DFT results

NbSe₈SrTiTl₅ in P2₁2₁2, no. 18 was studied in hybrid DFT (HSE06), where its calculated bandgap energy equals 2.5 eV.
Within DFT (r2SCAN), Rh₂Si in Pnma, no. 62 is found to have a total magnetic moment per atom of 0.0 Bohr magnetons per atom.
Lu2Hg9Ge4F24 in P-1 was studied in r²SCAN+D4, where its calculated density equals 7.78 g/cm3, its decomposition energy ΔEd (compound minus competing phases) equals 30 meV/atom and its density of states at the Fermi energy equals 0.05 per eV per atom.
Within DFT (r2SCAN), Fe₇Sn in Im3̄m, no. 229 is found to have a ΔEf of 0.1 eV per atom.
CuAlO2 in P63/mmc was studied in r²SCAN+U, where its a-axis lattice thermal conductivity κ_lat at 300 K (r2SCAN+U, phonon BTE) equals 52.37 W/m·K, its lattice thermal conductivity along the b axis at 300 K (BTE, r2SCAN+U) equals 52.37 W/m·K, its phonon thermal conductivity in the c direction at 300 K from the BTE with r2SCAN+U force constants equals 78.26 W/m·K, its maximum directional κL at 300 K from the r2SCAN+U phonon Boltzmann transport equation equals 78.26 W/m·K, its mean free path at which the normalized cumulative κph reaches 0.5 at 300 K in r²SCAN+U BTE calculations equals 81.0 nm and its directionally averaged isotopically pure lattice thermal conductivity κ_lat at 300 K from the Boltzmann transport equation with r²SCAN+U equals 62.10 W/m·K. Experiment gives CuAlO2 (delafossite, R-3m) a thermal conductivity of 3.5 W/(m K) (298 K, bulk material).
A (0 0 1) slab of K₂Li₄Lu₄O₉ in C2/m, no. 12 was studied in DFT (r2SCAN), where its surface energy σ equals 0.8 J/m^2.
Within r²SCAN+rVV10, Ag₂AuS₄Ta in Pmn2₁, no. 31 is found to have an average volume per atom of 22 Å³ per atom.
Within DFT (r2SCAN), a (0 1 0) slab of Al₂Hf₃Nb₂Zr in Pm, no. 6 is found to have a surface energy σ of 2.0 J/m^2.
Within DFT (r2SCAN), GeMn₂ in P4/nmm, no. 129 is found to have an average volume per atom of 15 Å³ per atom.
As₂MgSe₂Te₂ in Pnma, no. 62 was studied in AMSET without the carriers' screening of phonons (r²SCAN's bands fitted to HSE06's, with spin-orbit coupling), where its μe (AMSET, 300 K) equals 159 cm² V⁻¹ s⁻¹, its AMSET power factor at 300 K and optimal electron doping equals 11.0 μW/(cm K²), its Seebeck coefficient calculated with AMSET at 300 K and an electron concentration of 10¹⁹ cm⁻³ equals -240 μV K⁻¹, its maximum figure of merit zT under electron doping at 300 K using an assumed lattice thermal conductivity equals 0.29, its second-best-axis μn at 300 K computed with AMSET equals 131 cm² V⁻¹ s⁻¹ and its electron POP scattering rate at 300 K (undoped crystal) equals 34.8 per ps.
Be₂Te₃Zn in P6₃mc, no. 186 was studied in DFT (r2SCAN), where its ΔEf equals -0.5 eV per atom.
Within r²SCAN+rVV10, KZn2Bi2 in I4/mmm is found to have an average volume per atom of 29 Å³ per atom.